DFT results

With r2SCAN, we obtain for Zr5SeS3 (Cm) a N(E) within ~0.4 eV of EF of 0.609 states/eV per atom and a mixing energy relative to Zr5Se4 and Zr5S4 in the I4/m structure of 0.766 meV atom⁻¹.
Calculations on Si substituting for Al (next to 6 Al, 2 Ir and 5 Pd) in IrPd3Al4 (R3) (1 in 16) with r2SCAN yield a N(E) within ~0.4 eV of EF of 0.344 states/eV per atom.